Relaxed structures from a DFT study of F on N's site next to interstitial H in GaN (P63mc)

They can include metastable forms and reference structures, such as a clean host or a free molecule. Learned potentials proposed many of the starting structures, and made any amorphous part.

A periodic cell (FGa78HN77, charge +1), relaxed in HSE06:
157
Lattice="11.1438 -2.7574 5.1846 -1.592 -8.2721 10.3692 6.3679 -5.5148 -10.3692" pbc="T T T"
N 7.957 -6.431 -8.407
Ga 6.36 -7.355 -7.783
N 4.756 -4.607 -5.852
N 6.362 -7.359 -5.828
N 9.558 -7.356 -5.829
N 12.737 -7.354 -5.826
Ga 6.363 -9.195 -5.182
Ga 7.959 -6.457 -5.224
Ga 4.775 -6.435 -5.192
Ga 11.146 -6.435 -5.189
N 6.296 -3.634 -3.332
N 6.371 -9.172 -3.223
N 9.554 -9.192 -3.235
N 12.737 -9.193 -3.232
N 15.914 -9.196 -3.238
N 4.782 -6.425 -3.231
N 7.965 -6.431 -3.243
N 11.145 -6.435 -3.235
N 3.164 -3.667 -3.24
Ga 7.907 -4.559 -2.942
Ga 4.78 -10.098 -2.593
Ga 7.96 -10.102 -2.593
Ga 11.149 -10.113 -2.595
Ga 14.327 -10.115 -2.592
Ga 9.564 -7.359 -2.599
Ga 12.738 -7.357 -2.594
Ga 15.907 -7.357 -2.616
Ga 6.373 -7.335 -2.588
Ga 4.751 -4.584 -2.621
F 7.49 -4.229 -1.077
N 9.606 -7.424 -0.651
N 4.712 -4.583 -0.656
N 11.223 -4.609 -0.651
N 6.362 -12.859 -0.634
N 4.786 -10.09 -0.638
N 7.96 -10.099 -0.637
N 11.17 -10.136 -0.643
N 14.335 -10.12 -0.638
N 12.745 -7.364 -0.642
N 3.2 -7.34 -0.639
N 6.418 -7.294 -0.625
N 3.169 -1.827 -0.637
Ga 11.157 -11.964 -0.003
Ga 14.328 -11.955 0.002
Ga 4.778 -11.933 0.006
Ga 7.947 -11.932 0.002
Ga 3.186 -9.18 -0.006
Ga 6.375 -9.175 -0.002
Ga 9.585 -9.244 0.001
Ga 12.747 -9.2 -0.001
Ga 4.785 -6.418 0.008
Ga 11.163 -6.449 0.001
Ga 14.325 -6.433 -0.012
Ga 3.12 -3.667 -0.002
Ga 6.106 -3.517 0.046
Ga 1.581 -0.906 0.009
Ga 8.06 -6.592 0.113
H 8.829 -5.113 0.072
N 3.181 -9.182 1.944
N 6.371 -9.185 1.948
N 6.376 -3.68 1.927
N 9.551 -14.706 1.951
N 11.148 -11.953 1.951
N 4.773 -11.944 1.96
N 7.958 -11.946 1.959
N 14.33 -11.944 1.955
N 9.561 -9.199 1.955
N 12.739 -9.192 1.954
N 7.954 -6.473 2.028
N 1.588 -6.43 1.953
N 4.778 -6.431 1.957
N 11.134 -6.432 1.956
N 3.182 -3.676 1.951
N 9.578 -3.653 2.022
Ga 6.366 -12.864 2.59
Ga 9.556 -12.865 2.586
Ga 12.74 -12.863 2.59
Ga 4.773 -10.096 2.572
Ga 7.962 -10.104 2.588
Ga 11.152 -10.117 2.595
Ga 14.332 -10.106 2.591
Ga 6.348 -7.366 2.626
Ga 9.571 -7.374 2.629
Ga 12.727 -7.355 2.586
Ga 3.178 -7.348 2.59
Ga 1.587 -4.596 2.598
Ga 4.767 -4.603 2.602
Ga 7.976 -4.607 2.589
Ga 11.167 -4.604 2.625
Ga 3.183 -1.838 2.588
Ga 6.372 -1.825 2.601
N 9.562 -12.87 4.539
N 12.742 -12.862 4.542
N 1.619 -10.111 4.537
N 4.78 -10.083 4.519
N 7.964 -10.102 4.542
N 11.147 -10.111 4.549
N 12.707 -7.356 4.541
N 3.181 -7.34 4.543
N 1.59 -4.59 4.549
N 4.78 -4.593 4.545
N 7.956 -4.594 4.539
N 14.329 -15.611 4.566
N 6.363 -12.863 4.56
N 6.36 -7.356 4.569
N 9.549 -7.359 4.57
N 11.144 -4.598 4.566
Ga 4.73 -11.921 5.098
Ga 7.983 -11.937 5.144
Ga 12.733 -14.697 5.186
Ga 11.152 -11.947 5.181
Ga 3.192 -9.176 5.176
Ga 6.371 -9.194 5.19
Ga 9.556 -9.197 5.198
Ga 12.738 -9.192 5.184
Ga 1.591 -6.425 5.186
Ga 4.771 -6.432 5.192
Ga 7.954 -6.433 5.188
Ga 11.131 -6.436 5.201
Ga 3.185 -3.679 5.183
Ga 6.37 -3.676 5.187
Ga 9.547 -3.673 5.181
N 12.728 -14.701 7.133
N 7.966 -11.951 7.121
N 11.144 -11.946 7.133
N 3.171 -9.173 7.13
N 6.368 -9.203 7.147
N 1.585 -6.423 7.138
N 4.775 -6.435 7.142
N 7.957 -6.438 7.142
N 11.139 -6.438 7.149
N 9.543 -9.202 7.154
Ga 9.565 -12.875 7.768
Ga 12.74 -12.864 7.769
Ga 1.589 -10.102 7.774
Ga 4.755 -10.091 7.754
Ga 7.955 -10.123 7.788
Ga 11.145 -10.111 7.779
Ga 6.368 -7.357 7.777
Ga 9.546 -7.358 7.781
Ga -0.001 -7.346 7.78
Ga 3.176 -7.338 7.774
N 11.146 -10.11 9.734
N 4.73 -10.044 9.718
N 6.378 -7.377 9.732
N 9.548 -7.367 9.736
N 3.17 -7.32 9.728
N 7.948 -10.177 9.751
Ga 11.197 -11.944 10.369
Ga 6.365 -9.207 10.378
Ga 9.553 -9.198 10.376
Ga 3.141 -9.134 10.368
Ga 8.139 -11.956 10.477
N 11.144 -11.942 12.324
N 6.37 -9.193 12.327
N 9.552 -9.182 12.327
Ga 7.966 -10.084 12.992

A periodic cell (FGa78HN77, charge +2, net moment 1 μB), relaxed in HSE06:
157
Lattice="11.1438 -2.7574 5.1846 -1.592 -8.2721 10.3692 6.3679 -5.5148 -10.3692" pbc="T T T"
N 7.959 -6.44 -8.409
Ga 6.364 -7.357 -7.779
N 6.37 -7.35 -5.825
N 9.555 -7.365 -5.827
N 12.739 -7.361 -5.821
N 4.769 -4.602 -5.829
Ga 6.376 -9.18 -5.182
Ga 7.965 -6.456 -5.215
Ga 11.145 -6.45 -5.202
Ga 4.78 -6.44 -5.185
N 6.347 -3.664 -3.251
N 6.372 -9.192 -3.229
N 9.55 -9.204 -3.232
N 12.735 -9.198 -3.23
N 15.916 -9.2 -3.232
N 4.782 -6.437 -3.229
N 7.968 -6.443 -3.228
N 11.144 -6.445 -3.241
N 3.181 -3.682 -3.227
Ga 7.956 -4.581 -2.869
Ga 4.778 -10.103 -2.585
Ga 7.956 -10.117 -2.59
Ga 11.146 -10.12 -2.592
Ga 14.327 -10.117 -2.593
Ga 6.364 -7.361 -2.584
Ga 9.563 -7.379 -2.594
Ga 12.738 -7.365 -2.598
Ga 15.915 -7.365 -2.6
Ga 4.771 -4.607 -2.604
H 10.028 -5.215 -0.975
F 7.955 -3.993 -0.851
N 10.899 -4.711 -0.724
N 6.36 -12.879 -0.633
N 4.77 -10.126 -0.635
N 7.952 -10.125 -0.637
N 11.156 -10.126 -0.64
N 14.338 -10.114 -0.64
N 3.192 -7.353 -0.634
N 6.359 -7.385 -0.635
N 9.581 -7.411 -0.634
N 12.753 -7.372 -0.638
N 4.774 -4.601 -0.647
N 3.174 -1.841 -0.635
Ga 4.772 -11.957 0.013
Ga 7.948 -11.954 0.008
Ga 11.144 -11.953 0.001
Ga 14.331 -11.944 0.002
Ga 3.188 -9.194 -0.001
Ga 6.358 -9.221 0.006
Ga 9.556 -9.249 0.006
Ga 12.749 -9.222 0.003
Ga 14.333 -6.454 0.007
Ga 4.785 -6.447 0.012
Ga 3.157 -3.68 0.006
Ga 1.581 -0.924 0.011
Ga 11.178 -6.58 0.077
Ga 7.965 -6.544 0.051
Ga 6.18 -3.552 0.064
N 9.55 -14.711 1.956
N 4.773 -11.957 1.964
N 7.957 -11.956 1.963
N 11.146 -11.956 1.955
N 14.332 -11.952 1.955
N 3.184 -9.195 1.955
N 6.365 -9.201 1.955
N 9.557 -9.206 1.956
N 12.741 -9.199 1.956
N 7.962 -6.472 1.997
N 11.148 -6.452 1.984
N 1.594 -6.436 1.959
N 4.779 -6.44 1.96
N 3.189 -3.683 1.953
N 6.369 -3.678 1.953
N 9.547 -3.667 1.983
Ga 6.365 -12.875 2.593
Ga 9.555 -12.87 2.589
Ga 12.74 -12.863 2.594
Ga 4.775 -10.116 2.585
Ga 7.958 -10.113 2.588
Ga 11.149 -10.12 2.594
Ga 14.333 -10.117 2.597
Ga 3.183 -7.358 2.591
Ga 6.353 -7.375 2.613
Ga 9.553 -7.385 2.625
Ga 12.75 -7.375 2.614
Ga 1.591 -4.597 2.592
Ga 4.765 -4.612 2.608
Ga 7.948 -4.625 2.59
Ga 11.141 -4.62 2.616
Ga 3.183 -1.845 2.589
Ga 6.369 -1.825 2.608
N 9.562 -12.875 4.548
N 12.743 -12.873 4.547
N 1.583 -10.127 4.538
N 4.773 -10.108 4.54
N 7.962 -10.099 4.54
N 11.148 -10.112 4.548
N 3.177 -7.358 4.547
N 1.59 -4.597 4.545
N 4.777 -4.603 4.55
N 7.957 -4.603 4.535
N 11.139 -4.603 4.549
N 14.323 -15.631 4.565
N 6.367 -12.869 4.563
N 6.36 -7.361 4.56
N 9.554 -7.359 4.564
N 12.733 -7.362 4.555
Ga 4.754 -11.941 5.145
Ga 7.976 -11.932 5.128
Ga 12.732 -14.708 5.191
Ga 11.159 -11.947 5.162
Ga 3.202 -9.188 5.184
Ga 6.368 -9.194 5.187
Ga 9.558 -9.194 5.187
Ga 12.741 -9.201 5.19
Ga 1.605 -6.418 5.186
Ga 4.774 -6.439 5.191
Ga 7.956 -6.441 5.186
Ga 11.141 -6.441 5.195
Ga 3.187 -3.686 5.185
Ga 6.369 -3.686 5.187
Ga 9.543 -3.686 5.188
N 12.731 -14.711 7.143
N 7.974 -11.928 7.103
N 11.16 -11.942 7.133
N 3.169 -9.194 7.135
N 6.362 -9.196 7.145
N 9.555 -9.19 7.142
N 1.58 -6.443 7.135
N 4.768 -6.441 7.141
N 7.957 -6.438 7.138
N 11.147 -6.435 7.141
Ga 9.576 -12.864 7.64
Ga 12.746 -12.876 7.758
Ga 1.596 -10.125 7.79
Ga 4.767 -10.096 7.774
Ga 7.962 -10.089 7.764
Ga 11.146 -10.102 7.761
Ga 3.177 -7.35 7.778
Ga -0.009 -7.343 7.794
Ga 6.365 -7.349 7.775
Ga 9.553 -7.345 7.772
N 4.745 -10.062 9.733
N 11.127 -10.119 9.727
N 7.981 -10.031 9.728
N 3.173 -7.337 9.73
N 6.37 -7.344 9.729
N 9.564 -7.329 9.727
Ga 11.304 -11.869 10.426
Ga 3.15 -9.151 10.376
Ga 6.351 -9.156 10.378
Ga 9.574 -9.129 10.383
Ga 8.08 -11.731 10.494
N 11.124 -11.961 12.315
N 6.368 -9.193 12.326
N 9.549 -9.192 12.329
Ga 7.954 -10.077 13.004

A periodic cell (FGa78HN77, charge +3), relaxed in HSE06:
157
Lattice="11.1438 -2.7574 5.1846 -1.592 -8.2721 10.3692 6.3679 -5.5148 -10.3692" pbc="T T T"
N 7.961 -6.428 -8.407
Ga 6.363 -7.349 -7.784
N 9.558 -7.357 -5.831
N 12.742 -7.352 -5.822
N 6.365 -7.348 -5.827
N 4.767 -4.592 -5.829
Ga 6.369 -9.18 -5.188
Ga 7.963 -6.459 -5.233
Ga 4.776 -6.432 -5.191
Ga 11.148 -6.44 -5.208
N 6.369 -9.186 -3.233
N 9.55 -9.194 -3.234
N 12.736 -9.187 -3.233
N 15.917 -9.188 -3.233
N 4.778 -6.428 -3.233
N 7.966 -6.442 -3.232
N 11.145 -6.434 -3.245
N 3.182 -3.672 -3.229
N 6.35 -3.658 -3.239
Ga 7.954 -4.584 -2.958
Ga 4.772 -10.097 -2.594
Ga 7.956 -10.109 -2.597
Ga 11.149 -10.111 -2.601
Ga 14.328 -10.106 -2.595
Ga 6.355 -7.355 -2.609
Ga 9.567 -7.371 -2.62
Ga 12.742 -7.355 -2.603
Ga 15.916 -7.353 -2.603
Ga 4.766 -4.601 -2.605
H 10.019 -5.226 -1.058
N 10.86 -4.727 -0.739
N 6.364 -12.865 -0.634
N 4.768 -10.113 -0.643
N 7.954 -10.108 -0.641
N 11.153 -10.107 -0.646
N 14.335 -10.106 -0.643
N 9.56 -7.358 -0.645
N 12.746 -7.358 -0.642
N 3.188 -7.345 -0.641
N 6.358 -7.348 -0.648
N 4.772 -4.596 -0.647
F 7.943 -4.559 -0.587
N 3.182 -1.833 -0.635
Ga 4.774 -11.946 0.013
Ga 7.954 -11.947 0.005
Ga 11.146 -11.942 -0.002
Ga 14.328 -11.937 -0.002
Ga 3.183 -9.185 -0.004
Ga 6.348 -9.222 -0.003
Ga 9.562 -9.24 -0.003
Ga 12.75 -9.208 0
Ga 4.762 -6.435 0.014
Ga 14.331 -6.444 0.005
Ga 3.149 -3.67 0.006
Ga 1.588 -0.91 0.013
Ga 7.951 -6.697 0.095
Ga 11.185 -6.55 0.075
Ga 6.155 -3.548 0.079
N 9.556 -14.703 1.95
N 11.145 -11.941 1.95
N 14.329 -11.943 1.95
N 6.369 -9.179 1.945
N 9.554 -9.181 1.945
N 4.777 -11.943 1.964
N 7.959 -11.943 1.961
N 3.187 -9.183 1.95
N 12.738 -9.187 1.951
N 1.593 -6.425 1.955
N 4.777 -6.427 1.956
N 7.963 -6.43 1.961
N 11.149 -6.436 1.98
N 3.188 -3.673 1.951
N 6.367 -3.67 1.954
N 9.553 -3.659 1.986
Ga 6.367 -12.863 2.591
Ga 9.558 -12.86 2.583
Ga 12.737 -12.851 2.591
Ga 4.777 -10.101 2.579
Ga 7.96 -10.099 2.58
Ga 11.148 -10.106 2.589
Ga 14.327 -10.109 2.59
Ga 6.345 -7.356 2.614
Ga 9.562 -7.365 2.626
Ga 12.751 -7.365 2.611
Ga 3.179 -7.348 2.59
Ga 1.589 -4.587 2.588
Ga 4.759 -4.601 2.612
Ga 7.949 -4.592 2.602
Ga 11.151 -4.608 2.624
Ga 3.186 -1.835 2.584
Ga 6.371 -1.813 2.61
N 9.563 -12.865 4.544
N 12.741 -12.863 4.543
N 1.593 -10.117 4.535
N 4.78 -10.097 4.537
N 7.964 -10.088 4.534
N 11.146 -10.099 4.542
N 3.178 -7.347 4.545
N 1.589 -4.585 4.542
N 4.779 -4.593 4.55
N 7.96 -4.591 4.535
N 14.326 -15.618 4.565
N 6.367 -12.862 4.572
N 12.731 -7.352 4.551
N 6.366 -7.345 4.55
N 9.55 -7.344 4.556
N 11.146 -4.59 4.552
Ga 4.749 -11.929 5.134
Ga 7.981 -11.92 5.115
Ga 12.733 -14.696 5.19
Ga 11.161 -11.935 5.156
Ga 3.214 -9.177 5.182
Ga 6.373 -9.18 5.179
Ga 9.558 -9.182 5.182
Ga 12.737 -9.19 5.186
Ga 1.609 -6.402 5.184
Ga 4.775 -6.428 5.189
Ga 7.957 -6.426 5.191
Ga 11.141 -6.429 5.194
Ga 3.187 -3.678 5.18
Ga 6.369 -3.674 5.188
Ga 9.548 -3.673 5.191
N 12.732 -14.699 7.141
N 7.97 -11.924 7.112
N 11.163 -11.93 7.129
N 3.175 -9.187 7.134
N 6.365 -9.184 7.136
N 9.552 -9.183 7.138
N 1.582 -6.434 7.133
N 4.771 -6.432 7.137
N 7.957 -6.427 7.137
N 11.145 -6.427 7.138
Ga 9.587 -12.853 7.63
Ga 12.75 -12.865 7.754
Ga 1.603 -10.118 7.792
Ga 4.775 -10.085 7.763
Ga 7.959 -10.08 7.753
Ga 11.147 -10.091 7.755
Ga -0.007 -7.329 7.795
Ga 3.18 -7.342 7.774
Ga 6.366 -7.338 7.773
Ga 9.551 -7.337 7.769
N 4.779 -10.094 9.722
N 7.952 -10.067 9.717
N 11.126 -10.106 9.722
N 3.182 -7.337 9.726
N 6.368 -7.342 9.726
N 9.554 -7.335 9.724
Ga 11.355 -11.833 10.439
Ga 3.162 -9.153 10.371
Ga 6.354 -9.15 10.384
Ga 9.564 -9.133 10.378
Ga 8.118 -11.736 10.509
N 11.131 -11.949 12.315
N 6.369 -9.184 12.326
N 9.546 -9.187 12.322
Ga 7.954 -10.065 13.007
